r²SCAN predicts that WSrN₃ (P1) has a formation energy of -0.82 eV per atom. r²SCAN gives AlMg₄Sc₃ (Im3̄m) a density of 2.42 g/cm³, an energy above competing phases of 156 meV/atom, a cohesive energy of 2.83 eV/atom and a states at Fermi level of 0.98 per eV per atom. HSE06 predicts that Cu₂CaSiTe₃S (Cm) has a theoretical least direct gap of 1.97 eV and a theoretical band gap with spin-orbit coupling of 1.76 eV. r²SCAN predicts that a (010) slab of MgK₂O₂ (Ibam) has an ionization energy of 2.93 eV. r²SCAN gives AlPtY (Pnma) a density of 8.78 g/cm³, an energy above competing phases of -71 meV/atom, a cohesive energy of 5.71 eV/atom and a states at Fermi level of 0.47 per eV per atom. at 0 K, r2SCAN+rVV10 gives chalcopyrite silver aluminum telluride a largest clamped Pockels coefficient r of 4.28 pm/V, a largest clamped n³r of 89.6 pm/V and a clamped n³r over the permittivity along the field in the best direction of 9.52 pm/V. r²SCAN gives Sr₂GeN₂ (Cmce) a bulk modulus of 67 GPa. r2SCAN+rVV10 predicts that the (010) surface of Hf(CN2)2 (Pbcn) has an ionization energy of 6.82 eV.